Computed values

When a titanium atom occupying a magnesium lattice site in rock-salt MgO (charge state +1, 1 unpaired electron, free-carrier scattering neglected, defect concentration 1 × 10²⁰ cm⁻³) is calculated with r2SCAN + T-matrix and Boltzmann transport (remark: this method missed its lab check on dopants that give free carriers; the defect's scattering is probably a little low; leaves out scattering by the defect's spin or reorientation), the mean defect-induced phonon scattering rate at 2 THz is 0.13 ns⁻¹, the mean defect-induced phonon scattering rate at 3 THz is 0.55 ns⁻¹, the mean defect-induced phonon scattering rate at 4 THz is 1.7 ns⁻¹, the mean defect-induced phonon scattering rate at 6 THz is 26 ns⁻¹, the mean defect-induced phonon scattering rate at 8 THz is 57 ns⁻¹ and the mean defect-induced phonon scattering rate at 12 THz is 110 ns⁻¹.
When an O atom (bonded to 1 In, 1 Ga and 1 Zn; 2.88 Å from the defect) at an O vacancy holding two H (charge +2; as one H on metal and a hydroxyl; the missing O was bonded to 4 Zn; nearest metals Zn at 1.9 Å, Zn at 1.9 Å, Zn at 2.0 Å, Zn at 2.0 Å and Ga at 3.6 Å) in amorphous indium gallium zinc oxide with an atomic ratio of In:Ga:Zn = 5:1:6 is calculated with LAK on r2SCAN geometries (remark: such values missed their lab check; a learned potential made the glass), the oxygen-17 quadrupolar coupling C_Q is 4.03 MHz.
We ran B3LYP-D4/C-PCM with no outer waters on the aqueous [Sn(NH2OH)(H2O)4]²⁺ ion (roughly square pyramidal, singlet, ligand bound by 1 O on N, protonated at amine N; ligand, in any protonation state: hydroxylamine) and found that its largest harmonic vibrational wave number ν̃ is 3834 1/cm.
We ran r2SCAN with half a core hole on an O atom (neighbours In at 2.04 Å (which has 4 O), In at 2.07 Å (5 O), In at 2.13 Å (5 O); 2.83 Å from the defect) at an O vacancy (charge +2; the missing O was bonded to 3 In; nearest metals In at 2.3 Å, In at 2.4 Å, In at 3.3 Å, In at 3.4 Å and In at 4.0 Å) in In2O3 in the amorphous phase (remark: such values missed their lab check; a learned potential made the glass; includes a lasting rearrangement of the glass) and found that its O K-edge XAS onset shift vs. the same atom in the defect-free structure is 0.31 eV and its centre-of-gravity shift of the O K-edge absorption spectrum with respect to the same atom in the defect-free cell is -0.22 eV.